Calculated properties

With SCAN+rVV10, we obtain for Tl2VClF5 (space group I4mm, No. 107) (remark: doubtful: it includes the strain energy of another functional's geometry) a mixing enthalpy with respect to Fm-3m Tl2VF6 and Fm-3m Tl2VCl6 of -1.832 meV/atom.

Calculations on Tl2VCl3F3 (space group Fmm2, No. 42) with DFT-PBEsol (remark: doubtful: the cell and its end members may not have kept one structure) yield a mixing enthalpy with respect to Fm-3m Tl2VF6 and Fm-3m Tl2VCl6 of -12.35 meV/atom.